{"formula": "Ti2Si2N5", "sg": "R-3m", "xc": "r2SCAN+rVV10", "volume per atom [Å³ per atom]": 10}
{"formula": "Cu2MgSnSe4", "sg": "I-42m", "xc": "r2SCAN+rVV10", "formation energy from the elements [eV atom⁻¹]": -0.6}
{"formula": "SrZrN2", "sg": "R-3m", "xc": "r2SCAN", "largest principal effective mass of holes [mₑ]": 1.10, "energy separation between the highest and second-highest valence bands at the VBM k-point [eV]": 0.00, "smallest vertical gap to the next band up among states near the conduction band edge [eV]": 4.24, "minimum energy spacing between the highest and second-highest valence bands near the band edge [eV]": 0.00, "magnitude of the exchange splitting of the conduction band edge [eV]": 0.00, "absolute VBM offset between spin channels [eV]": 0.00}
{"formula": "TaMoSe4", "sg": "Pm", "xc": "r2SCAN+rVV10", "density ρ [g/cm³]": 7.72, "energy relative to competing phases [meV/atom]": 13, "atomization energy per atom [eV atom⁻¹]": 5.03, "D(E_F) [per eV per atom]": 0.45}
{"formula": "Ir2Ga2Ge", "sg": "Pbcn", "xc": "HSE06", "computed band gap [eV]": 0.0}
{"formula": "Li7TaO4F4", "sg": "I4/mmm", "xc": "r2SCAN", "net magnetic moment μ [Bohr magnetons per atom]": 0.0}
{"formula": "YIrC", "sg": "P4/mmm", "xc": "LDA", "volume per atom [Å³ per atom]": 16}
{"formula": "ordered LiSn0.5Ge0.5S2", "sg": "I-42m", "xc": "r2SCAN+rVV10", "electron density-of-states effective mass [mₑ]": 1.82, "electron effective mass in the lightest direction [mₑ]": 0.30, "maximum directional electron effective mass [mₑ]": 0.78, "vertical energy gap from the conduction band edge to the next band up [eV]": 0.68, "density of states effective mass of holes m_dh [mₑ]": 2.01, "m_h* along the lightest direction [mₑ]": 0.59}
{"formula": "Zr3Te2", "sg": "I4/mmm", "xc": "r2SCAN+rVV10", "volume-normalized absorption cross-section of a small spherical particle in water, averaged over λ = 700–1350 nm [μm² per μm³]": 6.2, "volume-normalized absorption cross-section of a small spherical particle in water, averaged over λ = 400–700 nm [μm² per μm³]": 10.3}
{"formula": "Sr2FeH6", "sg": "Fm-3m", "xc": "r2SCAN+rVV10", "net magnetic moment μ [Bohr magnetons per atom]": 0.0}
{"formula": "BaMg7Hg2", "sg": "P4/mmm", "case": "wavelength: 633, thickness: 10", "xc": "PBEsol, from the optical spectrum", "Drude plasma frequency [eV]": 5.72}
{"formula": "SrInSn2", "sg": "I4/mcm", "xc": "r2SCAN+rVV10, for the best-conducting or the mean polarisation", "lowest plasmon energy for the most conductive or the average polarisation [eV]": 12.24}
{"formula": "BaRhP", "sg": "P213", "xc": "PBEsol, at 300 K with vibrations", "vibrationally corrected PBEsol equilibrium volume at 300 K [Å³ per atom]": 22.37}
{"formula": "sodium bismuth sulfide", "sg": "I41/amd", "xc": "r2SCAN+rVV10", "largest principal effective mass of holes [mₑ]": 1.74, "energy separation between the highest and second-highest valence bands at the VBM k-point [eV]": 0.59, "smallest vertical gap to the next band up among states near the conduction band edge [eV]": 0.00, "minimum energy spacing between the highest and second-highest valence bands near the band edge [eV]": 0.26, "average effective mass of the heavier carrier [mₑ]": 0.17}
{"formula": "rubidium tetrabromopalladate", "sg": "P4/mmm", "xc": "r2SCAN+rVV10", "density ρ [g/cm³]": 3.94, "energy relative to competing phases [meV/atom]": -3, "atomization energy per atom [eV atom⁻¹]": 3.05}
{"formula": "ordered In2Te0.5Se2.5", "sg": "Pm", "xc": "r2SCAN+rVV10", "effective mass of electrons [mₑ]": 0.13}